Calculated properties

When B(OMe)3 adsorbed on α-cristobalite SiO2(101) with 4.9 single silanols per nm² (coverage 0.61 per nm², intact) is calculated with HSE06-D3//r2SCAN+rVV10 (remark: the same calculation in r2SCAN+rVV10 missed its lab check), the energy of adsorption, negative when adsorption is favorable is -0.94 eV.
We ran r2SCAN on r2SCAN+rVV10 geometries on the (11-20) 180° domain wall in wurtzite Al0.333Ga0.667N (the armchair inversion boundary, one random arrangement of 240 sites) (remark: not checked against measurements) and found that its areal energy density of the domain wall is 351 mJ/m² and its average Peierls-type barrier for one-step motion of a flat domain wall is 343 mJ/m².
We ran r2SCAN+rVV10 on the reaction BuPO3H2 → C4H10O3P* + H* (by C-H scission; BuPO3H2 = butylphosphonic acid) on bare tungsten(110) (1.13 nm² cell) (remark: not checked against measurements) and found that its reaction energy from the separated reactants to the adsorbed products, with the surface annealed is -2.58 eV.
When one Xe atom in OSG network (SiCOH) of composition Si32C16O48H32 whose bridging units are 25% CH2 (at one cell's lowest site, centred 3.44 Å from the nearest atom of the undisturbed glass, closest contact Xe to H 3.44 Å) is calculated with PBE0-D3(BJ) on r2SCAN+rVV10 geometries (remark: not checked against measurements; the glass is a bond-switching model), the insertion energy (from the gas phase, negative when bound) is -0.45 eV.
We ran rev-vdW-DF2 on an ordered monolayer of the carboxylic acid C7H6O2 (R-COOH → RCOO* + ½ H2, R = phenyl) on (0001) face of bare ruthenium (3.97 molecules per nm², 2 per cell) (remark: this kind of calculation missed its lab check) and found that its monolayer height, measured from the uncoated surface's highest atom to the molecules' highest atom with H omitted is 6.7 angstrom.
When oxygen vacancy with 2 incorporated hydrogen atoms near the interface of amorphous Al2O3 on amorphous InGaZnO4 (2.0 Å into the amorphous Al2O3 from interface 1) is calculated with HISS (remark: one site in one model; the passivant doesn't stay bonded at the defect; includes a wider rearrangement of the stack; an unsure charge correction; its depth differs with its charge; the same calculation in HSE06 missed its lab check), the thermodynamic transition level ε(+4/+2) relative to the valence band maximum of amorphous InGaZnO4 is 3.31 eV.
When interstitial N in AuAl2 [Fm-3m] (another low site, N next to 3 Al and 1 Au, 1.51 Å from the nearest ideal Al site) is calculated with RPBE on rescaled r2SCAN geometries (remark: not checked against measurements), the E − E_ref (no ZPE, ref. = most stable site in r2SCAN, with N adjacent to 4 Al + 1 Au) is -0.02 eV.
We ran a collision-limit estimate on ωB97M-V//PBE0-D3(BJ) with Lindemann falloff on the gas-phase reaction MoI4 → MoI3 + I (remark: not checked against measurements; unsure, as CCSD(T) disagrees) and found that its log10 of the upper limit to the rate constant in s⁻¹ at 300 °C in 100 Pa of N2 is -2.7.